{"compound": "the gas-phase protolysis HfH3F + H2 → HfH4 + HF", "method": "ωB97X-D3(BJ)", "ΔrS(298 K, 1 bar) [J/(mol K)]": 8.7, "zero-point energy difference (products minus reactants) [kJ mol⁻¹]": 6.2}